DFT results

formula; symmetry; functional; B [GPa]
BaAg2SiTe3S; Cm, monoclinic; r2SCAN+rVV10; 31.3
Nb3Sb3O13; Cm, monoclinic; r2SCAN meta-GGA; 98.2